Relaxed structures from a DFT study of an N dangling bond (backed by two Si) near the interface of Si3N4 on Si(001)

They can include metastable forms and reference structures, such as a clean host or a free molecule. Learned potentials proposed many of the starting structures, and made any amorphous part.

A reaction's end (H19N72Si163, charge +1), relaxed in r2SCAN:
254
Lattice="11.5491 0 0 0 11.5491 0 0.5542 0.4135 28.1478" pbc="T T T"
N 6.863 3.527 0.024
Si 6.566 8.948 0.05
N 11.403 5.024 0.088
N 6.557 10.637 0.115
H 0.12 5.982 0.282
N 4.043 3.927 0.467
N 4.162 0.22 0.569
Si 9.716 0.454 0.799
Si 9.925 4.553 0.978
Si 9.721 8.464 0.975
Si 2.484 3.455 1.148
Si 5.648 3.793 1.216
Si 2.553 11.514 1.236
Si 2.815 7.719 1.325
Si 5.65 11.413 1.411
Si 5.211 7.826 1.544
Si 9.969 2.365 2.218
Si 2.128 5.658 2.343
Si 9.77 6.385 2.375
Si 5.889 5.803 2.509
Si 9.632 10.203 2.484
Si 5.997 1.913 2.578
Si 2.166 9.632 2.574
Si 2.269 1.798 2.705
Si 5.72 9.673 2.926
Si 8.04 2.156 3.726
Si 0.186 6.049 3.7
Si 0.203 2.142 3.788
Si 7.876 6.045 3.773
Si 0.102 9.879 3.765
Si 3.969 5.765 3.886
Si 7.826 9.843 3.953
Si 4.149 1.924 4.055
Si 3.843 9.728 4.217
Si 0.184 4.103 5.109
Si 7.932 4.073 5.117
Si 0.168 7.92 5.139
Si 0.166 0.217 5.193
Si 7.895 0.265 5.226
Si 7.854 7.881 5.241
Si 4.049 3.921 5.3
Si 3.951 7.694 5.316
Si 4.007 0.115 5.492
Si 9.831 4.052 6.517
Si 9.811 0.172 6.6
Si 2.064 4.025 6.561
Si 6.022 4.025 6.56
Si 2.022 7.84 6.61
Si 5.932 7.832 6.597
Si 9.811 7.853 6.551
Si 2.014 0.195 6.686
Si 6.014 0.18 6.684
Si 9.815 2.143 7.917
Si 9.815 5.943 7.934
Si 9.808 9.761 7.95
Si 2.04 2.146 7.984
Si 5.979 2.14 7.979
Si 2.055 5.926 7.956
Si 5.969 5.925 7.957
Si 5.973 9.749 7.972
Si 2.068 9.76 7.972
Si 4.009 2.147 9.292
Si 7.911 2.142 9.315
Si 11.69 2.141 9.35
Si 4.009 5.95 9.282
Si 7.889 5.941 9.309
Si 11.714 5.925 9.335
Si 7.886 9.732 9.336
Si 11.719 9.738 9.35
Si 4.02 9.768 9.302
Si 4.018 0.177 10.591
Si 7.894 0.175 10.6
Si 11.72 0.165 10.628
Si 3.999 4.064 10.676
Si 7.883 4.06 10.711
Si 11.717 4.054 10.739
Si 4.015 7.84 10.693
Si 7.875 7.812 10.735
Si 11.729 7.81 10.744
Si 5.952 0.215 11.917
Si 2.11 0.193 11.959
Si 5.916 4.076 12.035
Si 9.8 11.665 11.965
Si 2.112 4.07 12.093
Si 9.799 4.064 12.088
Si 2.122 7.824 12.118
Si 5.92 7.822 12.092
Si 9.799 7.778 12.104
Si 2.146 2.093 13.35
Si 5.886 2.118 13.306
Si 9.809 2.052 13.264
Si 2.083 9.843 13.336
Si 5.982 9.861 13.27
Si 9.805 9.75 13.352
Si 5.885 5.906 13.549
Si 2.137 5.923 13.594
Si 9.809 5.913 13.587
Si 7.856 2.014 14.523
Si 11.729 2.017 14.591
Si 4.062 10.009 14.579
Si 7.866 9.74 14.67
Si 11.714 9.778 14.717
Si 4.029 2.179 14.781
Si 7.814 5.829 14.906
Si 11.765 5.918 14.987
Si 4.028 5.895 15.1
Si 7.858 11.717 15.923
Si 4.101 8.187 15.972
Si 11.644 11.724 16.025
Si 4.014 0.273 16.128
Si 7.878 3.735 16.071
Si 11.723 3.786 16.092
Si 7.805 7.851 16.13
Si 11.842 7.974 16.244
Si 3.999 3.791 16.56
H 9.612 9.796 17.132
Si 9.686 0.681 17.291
Si 9.806 3.153 17.28
Si 9.751 8.311 17.318
Si 5.933 8.579 17.379
Si 2.351 8.693 17.399
Si 6.033 11.713 17.377
Si 1.993 11.791 17.403
Si 6.179 3.227 17.63
Si 1.814 3.309 17.724
N 6.083 10.128 18.178
N 2.113 10.249 18.268
N 6.293 1.559 18.444
N 1.639 1.645 18.484
N 2.784 7.45 18.559
H 6.297 6.574 18.701
N 9.818 4.009 18.867
N 6.656 4.368 18.933
N 1.351 4.535 18.93
H 11.59 7.174 18.907
N 5.732 7.423 18.87
H 6.835 10.1 18.88
N 4.035 5.112 19.434
Si 9.931 11.172 19.414
Si 4.11 6.827 19.474
N 11.13 9.898 19.451
Si 1.355 7.338 19.55
Si 9.821 8.729 19.622
Si 8.241 4.082 19.661
H 6.158 7.908 19.675
Si 11.342 4.256 19.752
Si 1.244 10.156 19.802
Si 0.798 1.375 20.052
N 8.748 10.1 20.141
N 10.683 0.885 20.23
Si 6.434 1.689 20.199
Si 5.386 4.298 20.189
Si 2.472 4.875 20.265
H 10.065 1.668 20.415
N 7.834 2.634 20.594
N 1.633 8.734 20.557
N 5.117 2.701 20.684
N 0.528 2.939 20.652
N 1.783 6.335 20.815
N 1.597 11.539 20.812
H 4.008 10.257 20.858
N 9.292 7.762 20.981
N 8.402 5.057 21.082
N 4.176 7.191 21.212
N 10.969 5.076 21.263
N 6.016 0.557 21.478
H 6.58 5.725 21.647
Si 2.58 7.74 21.55
N 6.614 9.222 21.636
Si 8.364 9.219 21.605
N 5.783 5.101 21.664
Si 9.612 6.155 21.685
N 3.109 4.367 21.806
N 3.996 10.394 21.87
Si 11.266 3.491 22.042
Si 8.319 3.587 21.984
H 6.15 8.372 21.956
Si 4.902 1.791 22.147
Si 4.291 5.687 22.231
Si 2.662 11.471 22.234
Si 5.706 10.584 22.259
N 3.187 1.572 22.352
N 9.8 2.774 22.366
H 11.607 8.785 22.533
Si 2.519 3.097 22.837
H 11.036 11.563 22.797
N 11.319 7.96 23.049
N 2.419 8.075 23.131
N 0.835 3.037 23.212
N 8.977 9.523 23.234
N 9.299 6.411 23.415
N 8.002 3.801 23.692
N 8.233 0.932 23.841
N 5.456 2.026 23.802
Si 9.832 8.073 23.842
N 2.11 10.833 23.807
N 10.904 11.51 23.807
Si 9.116 2.404 23.892
N 4.228 5.941 23.924
Si 1.112 7.422 23.949
N 6.048 10.813 23.982
N 1.368 5.778 24.089
Si 9.24 11.072 24.18
H 4.42 7.877 24.308
Si 2.679 9.245 24.333
Si 6.599 0.869 24.434
N 3.099 3.523 24.369
H 0.608 5.263 24.528
Si 8.399 5.316 24.477
N 4.315 8.814 24.688
Si 11.993 2.737 24.838
Si 2.832 5.192 24.755
Si 0.808 11.534 24.777
N 7.049 6.298 24.871
Si 5.508 5.625 25.026
N 10.286 2.505 25.06
Si 4.481 2.784 25.066
N 1.414 8.428 25.337
Si 5.569 9.765 25.285
N 1.305 1.48 25.526
N 10.107 8.389 25.56
N 5.251 4.125 25.791
N 11.953 4.078 25.898
N 8.817 10.83 25.85
N 9.117 4.873 26.004
N 11.895 10.709 26.148
N 6.585 0.998 26.175
Si 10.311 3.713 26.246
N 3.934 1.721 26.306
N 6.99 8.835 26.272
Si 11.671 9.032 26.274
Si 6.778 7.073 26.44
Si 8.826 9.219 26.357
N 2.822 5.329 26.488
N 4.753 10.575 26.513
N 5.204 6.507 26.566
Si 2.316 1.71 26.939
Si 5.046 0.627 26.998
H 4.054 10.028 26.997
Si 8.009 11.933 27.028
Si 4.451 5.051 27.075
Si 1.421 4.567 27.162
H 10.264 3.243 27.627
Si 8.59 5.076 27.679
N 7.804 6.58 27.677
Si 12.004 11.075 27.829
N 9.044 1.324 27.892
N 2.065 3.173 27.935
H 2.989 8.317 28.041
N 11.609 9.245 28.034
N 2.046 11.877 27.991
H 7.758 2.973 28.118
H 8.393 7.309 28.071
N 8.847 8.999 28.065

A reaction's end (H19N72Si163, charge +1), relaxed in r2SCAN:
254
Lattice="11.5491 0 0 0 11.5491 0 0.5542 0.4135 28.1478" pbc="T T T"
N 6.87 3.534 0.034
Si 6.563 8.957 0.016
N 11.424 5.009 0.106
N 6.571 10.647 0.125
H 0.084 5.994 0.222
N 4.036 3.921 0.459
N 4.159 0.226 0.569
Si 9.724 0.44 0.783
Si 9.722 8.467 0.945
Si 9.935 4.543 0.966
Si 2.48 3.443 1.124
Si 5.637 3.798 1.202
Si 2.552 11.52 1.222
Si 2.816 7.723 1.32
Si 5.649 11.416 1.399
Si 5.215 7.84 1.531
Si 9.966 2.355 2.225
Si 2.128 5.66 2.341
Si 9.771 6.386 2.376
Si 5.88 5.811 2.498
Si 9.635 10.184 2.493
Si 5.994 1.919 2.574
Si 2.163 9.631 2.575
Si 2.267 1.804 2.706
Si 5.715 9.674 2.925
Si 8.035 2.157 3.725
Si 0.187 6.046 3.692
Si 0.205 2.14 3.788
Si 7.873 6.045 3.761
Si 0.098 9.879 3.764
Si 3.968 5.768 3.884
Si 4.149 1.928 4.05
Si 7.818 9.85 3.95
Si 3.838 9.739 4.215
Si 0.181 4.106 5.115
Si 7.929 4.077 5.117
Si 0.166 7.92 5.144
Si 0.164 0.22 5.199
Si 7.895 0.269 5.229
Si 7.852 7.881 5.239
Si 4.047 3.924 5.304
Si 3.957 7.694 5.317
Si 4.006 0.118 5.496
Si 9.829 4.054 6.518
Si 9.806 7.859 6.55
Si 9.808 0.176 6.602
Si 2.065 4.027 6.564
Si 6.024 4.026 6.56
Si 2.022 7.85 6.608
Si 5.934 7.837 6.599
Si 2.013 0.201 6.688
Si 6.014 0.182 6.683
Si 9.812 2.146 7.92
Si 9.812 5.947 7.936
Si 2.041 2.149 7.988
Si 5.978 2.14 7.98
Si 2.059 5.931 7.957
Si 5.968 5.925 7.959
Si 2.071 9.769 7.974
Si 5.975 9.754 7.975
Si 9.808 9.769 7.952
Si 7.91 2.146 9.317
Si 11.688 2.148 9.348
Si 4.012 2.151 9.293
Si 7.891 5.946 9.312
Si 11.712 5.935 9.334
Si 4.012 5.956 9.283
Si 7.888 9.735 9.339
Si 11.716 9.742 9.349
Si 4.022 9.768 9.303
Si 4.02 0.179 10.589
Si 7.893 0.177 10.602
Si 11.725 0.173 10.623
Si 4.001 4.066 10.674
Si 7.88 4.058 10.712
Si 11.719 4.059 10.735
Si 4.019 7.844 10.694
Si 7.875 7.817 10.738
Si 11.735 7.821 10.744
Si 5.949 0.216 11.921
Si 2.111 0.198 11.955
Si 5.916 4.084 12.039
Si 9.805 11.669 11.962
Si 2.115 4.08 12.088
Si 9.8 4.072 12.088
Si 2.127 7.824 12.12
Si 5.92 7.82 12.096
Si 9.804 7.779 12.106
Si 2.151 2.103 13.337
Si 5.88 2.121 13.303
Si 9.811 2.056 13.26
Si 2.084 9.849 13.327
Si 9.811 9.758 13.345
Si 5.985 9.858 13.269
Si 2.147 5.926 13.596
Si 5.886 5.908 13.556
Si 9.808 5.917 13.589
Si 7.851 2.021 14.524
Si 11.741 2.027 14.59
Si 4.059 10.007 14.58
Si 7.872 9.726 14.671
Si 11.722 9.768 14.715
Si 4.023 2.205 14.789
Si 7.815 5.842 14.918
Si 11.773 5.919 14.986
Si 4.03 5.908 15.115
Si 7.88 11.709 15.901
Si 4.137 8.193 15.968
Si 11.646 11.726 16.005
Si 4.027 0.285 16.105
Si 7.873 3.74 16.07
Si 11.725 3.791 16.095
Si 7.795 7.861 16.143
Si 11.854 7.972 16.245
Si 4.004 3.806 16.588
H 9.621 9.784 17.116
Si 9.7 0.679 17.287
Si 9.802 3.159 17.284
Si 9.759 8.3 17.321
Si 2.388 8.67 17.404
Si 6.049 11.7 17.383
Si 2.005 11.788 17.407
Si 5.92 8.514 17.467
Si 6.188 3.22 17.651
Si 1.813 3.312 17.744
N 6.073 10.131 18.144
N 2.119 10.244 18.242
N 6.316 1.538 18.426
N 1.617 1.635 18.469
N 2.801 7.424 18.538
N 5.665 7.386 18.738
N 9.81 3.993 18.862
N 6.658 4.317 18.927
N 1.342 4.522 18.938
H 11.621 7.207 18.902
H 6.616 10.085 19.014
H 6.486 6.919 19.11
N 4.029 5.083 19.43
Si 4.212 6.808 19.422
N 11.159 9.886 19.435
Si 9.946 11.148 19.41
Si 1.392 7.34 19.548
Si 9.844 8.716 19.63
Si 8.225 4.075 19.673
Si 11.336 4.251 19.757
Si 1.27 10.143 19.801
Si 0.779 1.368 20.06
N 8.777 10.083 20.122
N 10.668 0.869 20.231
Si 6.413 1.688 20.205
Si 5.39 4.29 20.231
Si 2.489 4.883 20.273
H 10.043 1.644 20.431
N 5.048 2.648 20.607
N 7.799 2.636 20.621
N 1.699 8.737 20.551
N 0.491 2.923 20.654
N 1.774 6.335 20.815
N 1.599 11.538 20.801
H 3.987 10.187 20.894
N 9.303 7.765 20.984
N 8.418 5.064 21.06
N 4.213 7.141 21.191
N 10.973 5.082 21.258
H 6.039 8.494 21.396
N 6.006 0.582 21.509
Si 2.637 7.698 21.536
Si 8.33 9.212 21.579
N 6.604 9.313 21.619
N 5.819 4.952 21.698
Si 9.6 6.147 21.675
N 3.043 4.352 21.817
N 3.988 10.397 21.893
Si 11.226 3.495 22.039
Si 8.208 3.65 22.004
Si 4.871 1.817 22.121
Si 4.399 5.616 22.197
H 6.832 6.667 22.187
Si 2.657 11.473 22.232
Si 5.696 10.607 22.267
N 3.164 1.567 22.371
N 9.739 2.83 22.368
H 11.616 8.8 22.498
H 7.014 7.224 22.649
Si 2.482 3.098 22.828
H 11.023 11.567 22.793
N 11.323 7.993 23.037
N 2.43 8.069 23.114
N 0.794 3.017 23.211
N 8.953 9.527 23.223
N 9.341 6.401 23.431
N 7.971 3.824 23.738
N 8.219 0.947 23.846
N 5.435 2.04 23.795
Si 9.831 8.079 23.814
N 2.094 10.83 23.805
N 10.886 11.515 23.802
Si 9.088 2.432 23.884
N 4.243 5.934 23.908
Si 1.113 7.423 23.915
N 6.04 10.83 23.997
N 1.358 5.782 24.084
Si 9.218 11.079 24.158
H 4.435 7.903 24.265
Si 2.676 9.239 24.309
Si 6.581 0.89 24.42
N 3.066 3.52 24.372
H 0.595 5.266 24.506
Si 8.407 5.336 24.484
Si 2.839 5.202 24.716
N 4.306 8.813 24.704
Si 11.965 2.73 24.831
Si 0.794 11.529 24.762
N 7.065 6.296 24.932
Si 4.462 2.797 25.045
Si 5.513 5.629 25.01
N 10.255 2.506 25.071
N 1.412 8.422 25.32
Si 5.556 9.775 25.275
N 1.279 1.475 25.531
N 10.103 8.392 25.549
N 5.243 4.126 25.789
N 8.812 10.837 25.845
N 11.939 4.068 25.904
N 9.128 4.901 26.026
N 11.888 10.703 26.14
N 6.581 1.012 26.178
Si 10.299 3.719 26.244
Si 11.668 9.023 26.244
N 3.924 1.724 26.3
N 6.99 8.838 26.294
Si 8.827 9.223 26.339
N 2.815 5.329 26.472
Si 6.77 7.067 26.465
N 4.769 10.572 26.535
N 5.195 6.509 26.583
Si 2.306 1.709 26.916
Si 5.042 0.637 26.982
H 4.029 10.042 26.977
Si 8.007 11.939 27.008
Si 1.424 4.565 27.139
Si 4.441 5.051 27.054
H 10.239 3.269 27.641
Si 8.588 5.092 27.679
N 7.786 6.586 27.729
Si 12.01 11.057 27.811
N 9.043 1.316 27.905
N 2.058 3.17 27.931
H 2.978 8.315 28.041
N 11.618 9.233 28.024
N 2.039 11.879 27.991
H 7.745 2.977 28.099
H 8.389 7.315 28.098
N 8.851 9.01 28.058

A reaction's end (H19N72Si163, charge +1), relaxed in r2SCAN:
254
Lattice="11.5491 0 0 0 11.5491 0 0.5542 0.4135 28.1478" pbc="T T T"
N 6.861 3.526 0.02
N 11.399 5.029 0.085
Si 6.566 8.955 0.06
N 6.554 10.643 0.115
H 0.121 5.985 0.287
N 4.044 3.925 0.461
N 4.159 0.225 0.568
Si 9.717 0.455 0.801
Si 9.931 4.559 0.993
Si 9.72 8.467 0.973
Si 2.482 3.458 1.151
Si 5.646 3.795 1.219
Si 2.549 11.517 1.237
Si 2.813 7.726 1.323
Si 5.646 11.42 1.415
Si 5.209 7.831 1.549
Si 9.97 2.365 2.222
Si 2.129 5.665 2.344
Si 9.77 6.394 2.38
Si 5.888 5.807 2.511
Si 9.632 10.205 2.483
Si 5.996 1.918 2.583
Si 2.164 9.636 2.574
Si 2.267 1.801 2.706
Si 5.719 9.68 2.928
Si 8.039 2.162 3.729
Si 0.188 6.055 3.703
Si 0.203 2.147 3.792
Si 7.874 6.05 3.776
Si 0.101 9.884 3.767
Si 3.968 5.77 3.889
Si 7.826 9.849 3.954
Si 4.146 1.929 4.058
Si 3.841 9.733 4.219
Si 0.183 4.109 5.112
Si 7.931 4.079 5.12
Si 0.168 7.927 5.142
Si 0.165 0.222 5.196
Si 7.895 0.27 5.229
Si 7.854 7.887 5.243
Si 4.047 3.926 5.303
Si 3.951 7.7 5.318
Si 4.006 0.12 5.494
Si 9.829 4.059 6.519
Si 9.81 0.179 6.603
Si 2.063 4.031 6.564
Si 6.02 4.031 6.562
Si 2.022 7.847 6.613
Si 5.931 7.838 6.6
Si 9.81 7.859 6.554
Si 2.013 0.201 6.689
Si 6.013 0.185 6.686
Si 9.812 2.151 7.918
Si 9.813 5.95 7.937
Si 5.977 2.147 7.981
Si 2.038 2.153 7.986
Si 2.054 5.932 7.959
Si 5.968 5.931 7.959
Si 2.067 9.767 7.975
Si 5.972 9.755 7.975
Si 9.806 9.768 7.952
Si 7.909 2.15 9.317
Si 4.007 2.155 9.294
Si 11.686 2.151 9.349
Si 7.887 5.948 9.312
Si 11.711 5.932 9.337
Si 4.008 5.957 9.285
Si 7.884 9.739 9.34
Si 4.019 9.774 9.305
Si 11.716 9.745 9.352
Si 4.016 0.185 10.593
Si 7.891 0.183 10.602
Si 11.715 0.175 10.625
Si 3.998 4.071 10.679
Si 7.88 4.066 10.714
Si 11.715 4.061 10.741
Si 4.014 7.846 10.697
Si 7.872 7.819 10.739
Si 11.727 7.817 10.745
Si 5.949 0.222 11.919
Si 2.103 0.203 11.954
Si 5.914 4.085 12.041
Si 9.798 11.671 11.965
Si 2.111 4.08 12.094
Si 9.797 4.072 12.091
Si 2.119 7.831 12.119
Si 5.917 7.829 12.098
Si 9.796 7.783 12.107
Si 2.145 2.102 13.348
Si 5.882 2.125 13.309
Si 9.807 2.058 13.264
Si 2.074 9.855 13.328
Si 5.976 9.87 13.276
Si 9.797 9.758 13.353
Si 2.141 5.932 13.598
Si 5.881 5.913 13.556
Si 9.803 5.918 13.592
Si 7.853 2.017 14.524
Si 11.729 2.021 14.59
Si 4.045 10.02 14.57
Si 7.864 9.738 14.674
Si 11.709 9.778 14.713
Si 4.025 2.188 14.785
Si 7.81 5.848 14.916
Si 11.765 5.927 14.984
Si 4.026 5.928 15.11
Si 7.85 11.718 15.921
Si 4.122 8.22 15.974
Si 11.645 11.724 16.02
Si 4.01 0.279 16.125
Si 7.868 3.743 16.069
Si 11.725 3.792 16.09
Si 7.77 7.867 16.145
Si 11.844 7.978 16.246
Si 3.997 3.804 16.56
H 9.614 9.79 17.146
Si 9.685 0.677 17.281
Si 9.802 3.152 17.264
Si 9.743 8.298 17.301
Si 2.361 8.682 17.399
Si 6.026 11.695 17.379
Si 1.991 11.787 17.402
Si 5.91 8.532 17.464
Si 6.17 3.217 17.63
Si 1.815 3.306 17.725
N 6.072 10.133 18.185
N 2.111 10.248 18.268
N 6.279 1.548 18.45
N 1.624 1.641 18.489
N 2.779 7.439 18.559
H 6.389 6.665 18.795
N 5.669 7.382 18.751
N 9.815 4.005 18.86
N 6.658 4.332 18.943
N 1.353 4.525 18.94
H 11.588 7.181 18.915
H 6.818 10.098 18.891
N 4.036 5.106 19.446
Si 4.191 6.841 19.408
Si 9.926 11.155 19.401
Si 1.362 7.336 19.547
N 11.13 9.892 19.459
Si 8.239 4.072 19.639
Si 9.823 8.71 19.604
Si 11.342 4.256 19.739
Si 1.245 10.151 19.796
Si 0.776 1.368 20.049
N 8.743 10.072 20.117
N 10.658 0.873 20.244
Si 6.423 1.673 20.197
Si 5.386 4.306 20.187
H 10.04 1.674 20.317
Si 2.485 4.898 20.259
N 7.855 2.596 20.592
N 1.636 8.736 20.562
N 5.133 2.709 20.703
N 0.488 2.929 20.653
N 1.76 6.333 20.824
N 1.586 11.541 20.817
H 3.999 10.247 20.86
N 9.294 7.755 20.983
H 6.132 8.661 21.026
N 8.396 5.041 21.077
N 10.963 5.087 21.248
N 4.172 7.171 21.192
N 6.004 0.558 21.502
Si 2.593 7.728 21.533
H 6.503 5.815 21.608
Si 8.348 9.211 21.585
N 5.799 5.09 21.689
Si 9.604 6.151 21.66
N 6.623 9.209 21.733
N 3.099 4.367 21.811
Si 8.302 3.571 21.937
N 3.99 10.391 21.872
Si 11.282 3.532 22.039
Si 4.901 1.794 22.145
Si 4.287 5.702 22.211
Si 2.656 11.468 22.227
Si 5.7 10.563 22.277
N 3.195 1.567 22.379
N 9.786 2.906 22.449
H 11.599 8.727 22.442
Si 2.519 3.102 22.835
H 11.034 11.543 22.789
N 11.312 7.96 23.04
N 2.418 8.075 23.119
N 0.83 3.041 23.213
N 8.968 9.527 23.221
N 9.302 6.396 23.408
N 7.909 3.766 23.716
N 8.222 0.921 23.831
N 5.49 2.073 23.811
Si 9.83 8.088 23.824
N 2.096 10.834 23.802
N 10.887 11.541 23.799
Si 9.152 2.336 23.903
N 4.209 5.953 23.915
Si 1.109 7.428 23.931
H 6.944 3.539 23.989
N 6.04 10.817 23.993
N 1.351 5.783 24.093
H 4.44 7.935 24.208
Si 9.235 11.052 24.171
Si 2.669 9.245 24.321
Si 6.585 0.853 24.443
N 3.088 3.529 24.374
H 0.59 5.28 24.541
Si 8.421 5.398 24.518
Si 2.819 5.202 24.745
N 4.303 8.817 24.691
Si 11.999 2.744 24.841
Si 0.802 11.537 24.77
N 7.035 6.302 24.887
Si 5.469 5.676 25.029
N 10.284 2.499 25.085
Si 4.466 2.8 25.075
N 1.404 8.429 25.326
Si 5.558 9.761 25.288
N 1.303 1.482 25.525
N 10.096 8.389 25.546
N 5.256 4.148 25.775
N 8.807 10.829 25.842
N 11.947 4.08 25.905
N 9.116 4.875 26.005
N 11.882 10.713 26.14
N 6.586 1.007 26.177
N 3.934 1.727 26.305
Si 10.313 3.713 26.262
N 6.983 8.837 26.272
Si 11.666 9.034 26.265
Si 8.816 9.218 26.353
N 2.821 5.328 26.483
Si 6.765 7.085 26.462
N 4.748 10.579 26.514
N 5.188 6.525 26.578
Si 2.312 1.711 26.94
Si 5.044 0.629 27.002
H 4.057 10.032 27.01
Si 8.01 11.933 27.03
Si 4.446 5.057 27.078
Si 1.421 4.571 27.166
H 10.242 3.247 27.639
Si 8.591 5.078 27.7
N 7.806 6.581 27.679
Si 12 11.075 27.824
N 9.048 1.325 27.886
N 2.064 3.175 27.933
H 2.992 8.324 28.037
N 11.605 9.245 28.025
N 2.044 11.876 27.985
H 7.761 2.972 28.126
H 8.384 7.312 28.085
N 8.844 9.002 28.061
